DFT results

Compound; Symmetry; Theory; 400–700 nm absorption cross section per volume of a sphere in water in the small-particle limit [μm²/μm³]; 700–1350 nm absorption cross section per volume of a sphere in water in the small-particle limit [μm²/μm³]
La2PtSn4; Amm2; r²SCAN; 14; 5.6
IrZnGa2; Cmcm; r²SCAN; 13; 4.2